First-principles data

Sc₂SbBr₂ in No. 164 was studied in DFT (PBEsol), where its shear modulus equals 10 GPa and its Young's modulus equals 26 GPa.

Within r²SCAN+U, Ba2La4CuPtO10 in Cmmm is found to have a shear modulus of 53 GPa and a Young's modulus of 140 GPa.

Within Meep, on r²SCAN+D4, Hf4C3F2 in P-3m1 is found to have a wire-grid extinction ratio at 248 nm of 29.5 dB and a wire-grid transmittance at 248 nm of 46 %.

RhLi₅N₄ in No. 83 (spin-orbit: if heavy) was studied in isotropic Eliashberg theory in r²SCAN, where its superconducting temperature by isotropic Eliashberg theory in r2SCAN, with any correction for spin-orbit coupling equals 2.6 K.

IrYH₆ in No. 166 was studied in hybrid DFT (HSE06), where its calculated band gap equals 3.03 eV.

the (10-1) ReCr₃B₈ surface in No. 6 (non-spin-polarized) was studied in DFT (r2SCAN), where its surface energy equals 2.23 J/m2.

GeAs in Pbam (temperature: 300) was studied in Boltzmann equation in the hybrid HSE06, where its mean lattice thermal conductivity at 300 K by the Boltzmann equation in HSE06 equals 16.22 W/(m K), its lattice thermal conductivity in its worst direction at 300 K by the Boltzmann equation in HSE06 equals 4.48 W/(m K), its ratio of the best direction's lattice thermal conductivity to the worst's at 300 K by the Boltzmann equation in HSE06 equals 7.93, its mean width of the phonons, as a share of their frequency, at 300 K by the Boltzmann equation in HSE06 equals 0.39 % and its share of the lattice thermal conductivity that is tunnelling between modes at 300 K by the Boltzmann equation in HSE06 equals 0.36 %.

Within Boltzmann equation in PET-MAD, on a structure that the potential relaxed and DFT didn't, Sc₂CuPS₂ in No. 160 (temperature: 300) is found to have a share of the lattice thermal conductivity that is tunnelling between modes at 300 K by the Boltzmann equation in a learned potential of 5.35 %, a share of the heat-carrying phonons' scattering that is by four-phonon collisions at 300 K by the Boltzmann equation in a learned potential of 9.9 %, a free path beyond which half of the heat is carried at 300 K by the Boltzmann equation in a learned potential of 45.4 nm, a lattice thermal conductivity along a at 300 K by the Boltzmann equation in a learned potential of 4.11 W/(m K), a lattice thermal conductivity along b at 300 K by the Boltzmann equation in a learned potential of 4.11 W/(m K) and a lattice thermal conductivity along c at 300 K by the Boltzmann equation in a learned potential of 3.34 W/(m K).

the (10-11) Ir₂Si₃Te₃ surface in No. 148 was studied in r²SCAN+rVV10, where its surface energy equals 1.19 J/m2.

Mg49Ge17Bi6Sb4 in F-43m was studied in hybrid DFT (HSE06), where its formation energy equals -0.30 eV/atom.

Al₅Nb in No. 182 was studied in DFT (r2SCAN), where its bulk modulus equals 118 GPa.

CuScGe in No. 189 (spin-orbit: if heavy) was studied in isotropic Eliashberg theory in r²SCAN, where its superconducting temperature by isotropic Eliashberg theory in r2SCAN, with any correction for spin-orbit coupling equals 0.0 K.

Within r²SCAN+rVV10, Be₈EuAs₂P₄ in No. 71 is found to have a shear modulus of 60 GPa and a Young's modulus of 147 GPa.

Within Boltzmann equation in r²SCAN, GaZn₂CuS₄ in No. 121 (temperature: 300) is found to have a mean lattice thermal conductivity in r2SCAN at 300 K of 16.1 W/(m K), a lattice thermal conductivity in its worst direction at 300 K by the Boltzmann equation in r2SCAN of 15.79 W/(m K), a ratio of the best direction's lattice thermal conductivity to the worst's at 300 K by the Boltzmann equation in r2SCAN of 1.05, a mean width of the phonons, as a share of their frequency, at 300 K by the Boltzmann equation in r2SCAN of 2.29 % and a share of the lattice thermal conductivity that is tunnelling between modes at 300 K by the Boltzmann equation in r2SCAN of 1.47 %.

Within r²SCAN+U, Gd3Ti4SbO14 in P21 (remark: the magnetic order is undecided) is found to have a largest atomic moment of 6.86 μB, a magnetisation of 0.00 T and a lead of parallel spins over the best other order of -1 meV per magnetic atom.

Sn₁₅Pt₁₆S₁₇ in No. 146 was studied in DFT (r2SCAN), where its energy above competing phases equals 33 meV/atom.